{"compound": "CdS", "space_group": "R3m", "system": "neutral S vacancy, under -0.75% of biaxial strain in the (111) plane, 32-atom cell", "method": "DFT-LDA", "calculated largest Eg near the Fermi energy [eV]": 1.831, "calculated E_LUMO − E_HOMO [eV]": 1.831, "lab value": "undoped CdS (hexagonal, P63mc): band gap = 2.42 eV"}
{"compound": "β-silicon nitride", "system": "neutral N-site vacancy (VN) (site 1 of 2), calculated in a cell of 28 atoms", "method": "DFT (PBEsol)", "calculated largest Eg near the Fermi energy [eV]": 2.277, "calculated E_LUMO − E_HOMO [eV]": 0.000, "lab value": "undoped Si3N4 (amorphous): band gap = 5.0 eV (approximate value)"}
{"compound": "3C-silicon carbide", "space_group": "F4̄3m, #216", "method": "HSE06 hybrid DFT", "calculated largest Eg near the Fermi energy [eV]": 2.251, "calculated E_LUMO − E_HOMO [eV]": 2.251, "lab value": "band gap = 2.2 eV (3C, 298 K)"}
{"compound": "2H-molybdenum ditelluride", "space_group": "P6₃/mmc, #194", "system": "neutral H interstitial (Hᵢ), calculated in a cell of 24 atoms", "method": "DFT (PBE)", "calculated largest Eg near the Fermi energy [eV]": 0.562, "calculated E_LUMO − E_HOMO [eV]": 0.000, "lab value": "undoped MoTe2 (2H, P63/mmc): band gap = 1.0 eV (indirect, bulk)"}
{"compound": "rutile titanium dioxide", "space_group": "P4₂/mnm, #136", "system": "Nb-on-Ti substitution (NbTi), on 1 of 8 sublattice sites", "method": "GFN1-xTB (tight binding)", "calculated largest Eg near the Fermi energy [eV]": 1.355, "calculated E_LUMO − E_HOMO [eV]": 0.000, "lab value": "undoped TiO2 (rutile, P42/mnm): band gap = 3.0 eV (direct)"}
{"compound": "monoclinic Hf₂ZrGeO₈", "space_group": "P2/m, #10", "method": "DFT-LDA", "calculated largest Eg near the Fermi energy [eV]": 2.481, "calculated E_LUMO − E_HOMO [eV]": 2.481}
{"compound": "wurtzite aluminum arsenide", "space_group": "P6₃mc, #186", "method": "HSE03", "calculated largest Eg near the Fermi energy [eV]": 2.326, "calculated E_LUMO − E_HOMO [eV]": 2.326, "lab value": "AlAs (F-43m): band gap = 2.15 eV (300 K)"}
{"compound": "trigonal W₃S₄Se₂", "space_group": "P3m1, #156", "method": "GFN1-xTB (tight binding)", "calculated largest Eg near the Fermi energy [eV]": 1.282, "calculated E_LUMO − E_HOMO [eV]": 1.282}